Calculations on Ge incorporated on the Mg sublattice (6-fold site) in magnesium orthosilicate [Cmc2_1] (1 in 20) with HSE yield an a of 2.770 Å, a b of 9.481 Å, a cell length c of 9.416 Å, a mean distance between the dopant and its 6 nearest neighbours of 2.218 Å and a relative variation of the volume per atom of 2.174 %.